Within RPBE, Pd9Au2Hg2InSb2 (001) [No. 99] is found to have a *OOH adsorption energy ΔE from RPBE of 4.15 eV.

Pt8Ag14F (0001) [No. 156] was studied in RPBE, where its *OOH adsorption energy ΔE from RPBE equals 4.47 eV.